Computed values

## AlGaP₂ in P4̄m2, p-type transport
r2SCAN with spin–orbit coupling results
S (300 K, doping 1e+18 cm⁻³): 550 μV K⁻¹
S (300 K, doping 1e+19 cm⁻³): 356 μV K⁻¹
S (300 K, doping 1e+20 cm⁻³): 180 μV K⁻¹
S (300 K, doping 1e+21 cm⁻³): 53 μV K⁻¹

## B₁₂Ga₃IK₃S₁₂Sm in P6₃22, at 300 K
r2SCAN meta-GGA results
κ_lat (a axis): 0.36 W/m-K
κ_lat (b axis): 0.36 W/m-K
lattice thermal conductivity along [001]: 0.67 W/m-K

## As₂SSc₃ in Immm
r2SCAN meta-GGA results
high-energy cut-off of the phonon spectrum: 35 meV

## Cr₃O₄ in I4₁/amd, at 300 K
r2SCAN+U results
frequency at 50% cumulative lattice thermal conductivity for 100 nm grains: 134 cm-1
frequency at 90% cumulative lattice thermal conductivity for 100 nm grains: 271 cm-1